First-principles data

compound & symmetry & method & nearest-neighbour Sc–Pt distance [angstrom] & nearest-neighbour Y–Pt distance [angstrom] & nearest-neighbour Y–Zn distance [angstrom] \\
\hline
YScPtZn & F$\bar{4}$3m, no. 216 & r2SCAN & 2.96 & 2.96 & 2.96 \\